First-principles data

1. Ag2 Ge1 S2 Se2 Zn1 [Fmm2]: r2SCAN conduction-band effective mass 0.11 m0
2. ordered CdSn₀.₅Ge₀.₅As₂ [Ama2]: rMS-RPBEl (remark: doubtful: it includes the strain energy of another functional's geometry) formation energy -0.04 eV atom⁻¹
3. Sc2Ti2O7 [Fd-3m]: PET-MAD-S 1.6 (machine-learned potential) mean atomic volume 10.7 Å³/atom
4. ThSF2 [Pmmn]: SevenNet-l3i5 (machine-learned potential) formation energy -3.33 eV atom⁻¹